DFT results

At the r2SCAN meta-GGA level, a Zn atom (bonded to 4 O; 3.58 Å from the defect) (the lower in shift of 2 such) at interstitial H (charge +1; as a hydroxyl; nearest metals Ga at 2.3 Å, Zn at 2.6 Å, Zn at 2.9 Å, Zn at 3.6 Å and Zn at 3.6 Å) in amorphous InGaZnO4 with a low mass density of 5.53 g cm⁻³ (remark: not checked against measurements; a learned potential made the glass; includes a lasting rearrangement of the glass; without the cell's charged background, about 0.2 eV higher per unit of positive charge; with the core hole its sign may differ) shows an initial-state Zn 1s binding-energy shift (relative to its element's mean in the defect-free film) of -0.34 eV and an initial-state Zn 1s binding-energy shift (relative to the same atom without the defect) of 0.06 eV.